First-principles data

Calculations on Ge in Fd3̄m ([110] compression with full transverse and shear relaxation) with r²SCAN yield an E (small strain) of 135 GPa.